Calculated properties

HSE06//r²SCAN+rVV10 predicts that 4H-SiC(11-20) dosed from the pristine state to 3.7 adsorbed HBr per nm² (surface unit cell of 1.07 nm²) (remark: r2SCAN+rVV10 missed its lab check on level shifts) has an E_HOMO of the slab's top half (vs. vacuum level) of -6.54 eV and a conduction band edge of the slab's upper half on the absolute (vacuum) scale of -4.03 eV. HSE06//r²SCAN+rVV10 predicts that the rearranged, fluorinated (-111) surface of monoclinic HfO2 with fluorine on it, after adsorbing 4.6 molecules of HF per square nanometer (surface unit cell of 1.31 nm²) (remark: a rebuilt layer, which a real surface needn't reach) has an E_HOMO of the slab's top half (vs. vacuum level) of -9.77 eV and a conduction band edge of the slab's upper half on the absolute (vacuum) scale of -3.01 eV. r²SCAN+rVV10 predicts that Ge(100)-(2×1), with one Cl on each dimer atom, after adsorbing 0.8 O per nm² (1.28 nm² cell) (remark: a rebuilt layer, which a real surface needn't reach; this method missed its lab check on level shifts) has an E_HOMO of the slab's top half (vs. vacuum level) of -6.43 eV and a conduction band edge of the slab's upper half on the absolute (vacuum) scale of -5.08 eV. r²SCAN+rVV10 gives initially bare anatase TiO2(001), after adsorbing 0.8 HBr per nm² (1.28 nm² cell) (remark: a rebuilt layer, which a real surface needn't reach; the starting surface has a lower form) an E_HOMO of the slab's top half (vs. vacuum level) of -7.54 eV and a conduction band edge of the slab's upper half on the absolute (vacuum) scale of -4.99 eV.